With hybrid DFT (HSE06), we obtain for a $\mathrm{V_{La}}$-$\mathrm{N_{O}}$ pair in hexagonal lanthanum sesquioxide in P$\bar{3}$m1, no. 164 (charge -3, spin 1/2, on the O site with 6 La at a mean 2.73 Å, about C1 symmetry, nucleus: La with 6 O at 2.38 to 2.75 Å and 1 N at 2.74 Å, 2.74 Å from the atom with the most spin, mean of 2 alike) (remark: the isotropic part lacks core polarization) a ¹³⁹La isotropic hyperfine coupling constant of -15.2 MHz and an anisotropic ¹³⁹La hyperfine coupling constant b (A∥ = a + 2b) of 1.65 MHz.